Crystal & Symmetry & Case & experiment & Method & Remark & Result \\
\hline
Zn2InN2F & I-4m2 & - & - & r2SCAN+rVV10 & - & heat of formation -0.71 eV atom⁻¹ \\
cubic KO3Tc & Pm-3m & - & - & r²SCAN & - & calculated density 5.27 g/cc; cohesive energy 4.93 eV atom⁻¹; N(EF) 0.46 per eV per atom \\
Na3PO4 & Pmn21 & window: 50 350 & - & r²SCAN & with a line 89% as strong at 231 cm⁻¹ & wavenumber of the most intense infrared band in the 50–350 cm⁻¹ region 260 1/cm \\
Cs2PdI6 & I4/mmm & - & - & r2SCAN+rVV10 & - & heat of formation -0.93 eV atom⁻¹ \\
rhombohedral Bi2S2Se & R-3m & - & - & r2SCAN+rVV10 & - & total magnetic moment per atom 0.00 μB/atom \\
SrCdSnO4 & P2/m & - & - & HSE & - & calculated minimum vertical gap between the valence and conduction bands 3.49 eV; calculated density 6.62 g/cc; energy above the convex hull of competing phases 50 meV/atom \\
trigonal AlBiO6Te & P-31c & - & - & a fit to the RPA's screening (on r2SCAN's bands) & - & inverse screening length 1.37 Å⁻¹ \\
hexagonal NbRbSe2 & P6_3/mmc & - & - & a calculation of effective masses (r2SCAN on HSE06's structure, without spin-orbit coupling) & - & average hole effective mass 0.54 mₑ; electron DOS mass 4.07 mₑ; electron effective mass in the lightest direction 0.68 mₑ; m*e along the heaviest axis 0.99 mₑ; energy separation to the next conduction band at the CBM 0.45 eV; hole DOS mass 0.55 mₑ \\
cubic CuNb6Pt & Pm-3 & - & - & r²SCAN & - & calculated energy band gap 0.00 eV \\
hexagonal AsNaSn & P6_3mc & - & - & r2SCAN+rVV10 with independent particles and r2SCAN+rVV10's gap, where absorption reaches 1 per μm & by direct transitions alone, 1.00 eV above the indirect gap & optical absorption edge taken at α = 1 μm⁻¹ 1.49 eV \\
BeB2C & R-3m & - & - & r²SCAN & - & calculated density 2.22 g/cc; energy above the convex hull of competing phases 900 meV/atom; cohesive energy 5.24 eV atom⁻¹; N(EF) 0.29 per eV per atom \\
tetragonal Br2CsF & P4mm & - & - & r2SCAN+rVV10 & - & atomic volume 32.1 Å³/atom \\
monoclinic Br3CuI2Mg2 & P2_1/m & - & - & r2SCAN+rVV10 & - & total magnetic moment per atom 0.00 μB/atom \\
tetragonal ordered ScMg1.5Cd1.5 & P-4m2 & - & - & r²SCAN & - & calculated density 4.91 g/cc; energy above the convex hull of competing phases 3 meV/atom; cohesive energy 2.27 eV atom⁻¹; N(EF) 0.36 per eV per atom \\
C15 Al2Lu & - & - & - & r2SCAN+rVV10 & - & atomic volume 18.9 Å³/atom \\
K3Nb3O6(BO3)2 & P-62m & - & - & the Bethe-Salpeter equation (on r2SCAN's bands) & - & S1 exciton binding energy (BSE) 0.347 eV; energy of the first non-dark singlet exciton relative to the lowest singlet 0.000 meV; ΔEST 4.9 meV \\
monoclinic Br2O2W & Cc & - & - & r2SCAN+D4 & - & atomic volume 22.5 Å³/atom \\
K2LiPb6 & P-3m1 & - & - & r²SCAN & - & heat of formation -0.25 eV atom⁻¹ \\
ilmenite-type MnNiO3 & R-3 & - & - & r2SCAN+U, averaged at 300 K & - & average hole effective mass 1.91 mₑ \\
CaSn2F6 & P1 & - & - & r2SCAN+rVV10 & - & calculated density 4.80 g/cc; energy above the convex hull of competing phases -1 meV/atom; cohesive energy 4.67 eV atom⁻¹ \\
trigonal B2MoRh2 & P3_1 & - & - & r²SCAN & - & heat of formation -0.33 eV atom⁻¹ \\
monoclinic HoI3O9 & P2_1/c & - & HoI3O9 (phase not stated): density 5.92 g/cm³ (calculated X-ray density) & r2SCAN+D4 & - & calculated density 5.16 g/cc \\
Ag2InAlTe4 & I-4 & - & - & r²SCAN & - & ε∞ 8.55 \\
cubic F6InRb2Y & Fm-3m & - & - & HSE & - & calculated energy band gap 4.34 eV \\